Calculated properties

amorphous 57.1ZnO–16.1In₂O₃–18.6ZrO₂–8.1Ga₂O₃ (mol%) by r2SCAN with HSE06's shift (remark: a learned potential made the glass) → index of refraction (n) for 633 nm light 2.057
amorphous 26.7Al₂O₃–47.3SnO₂–15.3In₂O₃–10.7Ga₂O₃ (mol%) by r2SCAN with HSE06's shift (remark: a learned potential made the glass) → index of refraction (n) for 633 nm light 1.910
amorphous Zn36Ga25Hf25Sn14 oxide by r2SCAN with HSE06's shift (remark: a learned potential made the glass) → index of refraction (n) for 633 nm light 2.002
amorphous Si₇₁N₂₃H₆ (2.285 g/cm3) by r2SCAN with HSE06's shift (remark: a learned potential made the glass; this method failed a lab check: refractive index) → index of refraction (n) for 633 nm light 3.469
amorphous Sn41Zn34In25 oxide by r2SCAN with HSE06's shift (remark: a learned potential made the glass) → index of refraction (n) for 633 nm light 2.108
amorphous Si₈₃N₁₇ (2.395 g/cm3) by r2SCAN with HSE06's shift (remark: a learned potential made the glass; this method failed a lab check: refractive index) → index of refraction (n) for 633 nm light 3.914
amorphous 65.8ZnO–13.9Ga₂O₃–12.7In₂O₃–7.6SnO₂ (mol%) by r2SCAN with HSE06's shift (remark: a learned potential made the glass) → index of refraction (n) for 633 nm light 2.040
amorphous 22.1In₂O₃–41.4SnO₂–15.9Ga₂O₃–20.7ZnO (mol%) by r2SCAN with HSE06's shift (remark: a learned potential made the glass) → index of refraction (n) for 633 nm light 2.061
amorphous 77In₂O₃–23SnO₂ (mol%) by r2SCAN with HSE06's shift (remark: a learned potential made the glass) → index of refraction (n) for 633 nm light 2.153
amorphous 50.4In₂O₃–31.6SiO₂–18ZnO (mol%) by r2SCAN with HSE06's shift (remark: a learned potential made the glass) → index of refraction (n) for 633 nm light 1.965
amorphous B₄₆H₃₄Si₁₅N₅ (1.673 g/cm3) by r2SCAN with HSE06's shift (remark: a learned potential made the glass; this method failed a lab check: refractive index) → index of refraction (n) for 633 nm light 2.625
amorphous 57.4In₂O₃–16.5Ga₂O₃–26.1SnO₂ (mol%) by r2SCAN with HSE06's shift (remark: a learned potential made the glass) → index of refraction (n) for 633 nm light 2.077
amorphous 28.2In₂O₃–39.7ZnO–32.1SnO₂ (mol%) by r2SCAN with HSE06's shift (remark: a learned potential made the glass) → index of refraction (n) for 633 nm light 2.103
amorphous 78.8SnO₂–21.2Ga₂O₃ (mol%) by r2SCAN with HSE06's shift (remark: a learned potential made the glass) → index of refraction (n) for 633 nm light 2.051
amorphous In73Mg17Sn10 oxide by r2SCAN with HSE06's shift (remark: a learned potential made the glass) → index of refraction (n) for 633 nm light 2.084
amorphous 55In₂O₃–45ZnO (mol%) by r2SCAN with HSE06's shift (remark: a learned potential made the glass) → index of refraction (n) for 633 nm light 2.166
amorphous 43.8In₂O₃–32.8MgO–12.5Ga₂O₃–10.9ZnO (mol%) by r2SCAN with HSE06's shift (remark: a learned potential made the glass) → index of refraction (n) for 633 nm light 2.018
amorphous 42.2In₂O₃–32.6ZnO–19.3SnO₂–5.9Ga₂O₃ (mol%) by r2SCAN with HSE06's shift (remark: a learned potential made the glass) → index of refraction (n) for 633 nm light 2.116
amorphous 64SnO₂–36ZnO (mol%) by r2SCAN with HSE06's shift (remark: a learned potential made the glass) → index of refraction (n) for 633 nm light 2.076
amorphous 51.6SnO₂–19.4In₂O₃–9.7Al₂O₃–19.4MgO (mol%) by r2SCAN with HSE06's shift (remark: a learned potential made the glass) → index of refraction (n) for 633 nm light 1.983
amorphous 70.3ZnO–9.9In₂O₃–19.8SnO₂ (mol%) by r2SCAN with HSE06's shift (remark: a learned potential made the glass) → index of refraction (n) for 633 nm light 2.118
amorphous In81Zn19 oxide by r2SCAN with HSE06's shift (remark: a learned potential made the glass) → index of refraction (n) for 633 nm light 2.166
amorphous Si₅₀N₂₅H₁₇O₈ (2.467 g/cm3) by r2SCAN with HSE06's shift (remark: a learned potential made the glass; this method failed a lab check: refractive index) → index of refraction (n) for 633 nm light 2.690
amorphous B₅₅N₂₃H₂₂ (2.413 g/cm3) by r2SCAN with HSE06's shift (remark: a learned potential made the glass; this method failed a lab check: refractive index) → index of refraction (n) for 633 nm light 2.658
amorphous 25.9In₂O₃–18Ga₂O₃–36ZnO–20.1SnO₂ (mol%) by r2SCAN with HSE06's shift (remark: a learned potential made the glass) → index of refraction (n) for 633 nm light 2.055
amorphous 63.6SnO₂–11In₂O₃–20.8SiO₂–4.6Al₂O₃ (mol%) by r2SCAN with HSE06's shift (remark: a learned potential made the glass) → index of refraction (n) for 633 nm light 1.958
amorphous 33.5SnO₂–32.4ZnO–25.9MgO–8.1Ga₂O₃ (mol%) by r2SCAN with HSE06's shift (remark: a learned potential made the glass) → index of refraction (n) for 633 nm light 1.967
amorphous Si90C10 at 2.368 g/cm³ by r2SCAN with HSE06's shift (remark: a learned potential made the glass; this method failed a lab check: refractive index) → index of refraction (n) for 633 nm light 4.231
amorphous 33.3Ga₂O₃–33.3In₂O₃–33.3SiO₂ (mol%) by r2SCAN with HSE06's shift (remark: a learned potential made the glass) → index of refraction (n) for 633 nm light 1.877
amorphous 62.4ZnO–12.7In₂O₃–22SnO₂–2.9Ga₂O₃ (mol%) by r2SCAN with HSE06's shift (remark: a learned potential made the glass) → index of refraction (n) for 633 nm light 2.094
amorphous 47.9ZnO–21.9Ga₂O₃–15.1Al₂O₃–15.1SnO₂ (mol%) by r2SCAN with HSE06's shift (remark: a learned potential made the glass) → index of refraction (n) for 633 nm light 1.899
amorphous 40.7SnO₂–19.8Ga₂O₃–39.5ZnO (mol%) by r2SCAN with HSE06's shift (remark: a learned potential made the glass) → index of refraction (n) for 633 nm light 2.012